compound & case & functional & net spin moment of the cell [μB] & largest spin moment on one atom [μB] \\
\hline
sphalerite (zinc sulfide) & zinc-site palladium, 1 of 16 replaced & PBEsol & 2 & 0.759 \\